{"compound": "B3Sb2As", "space_group": "Imm2, No. 44", "system": "(001) in-plane biaxial strain of +0.75%", "method": "DFT (PBEsol)", "average electron effective mass [m₀]": 0.30}
{"compound": "AlNbO4", "space_group": "P-4m2, No. 115", "system": "at the lattice parameters of ScNbO4", "method": "HSE03", "calculated Eg^dir [eV]": 2.764}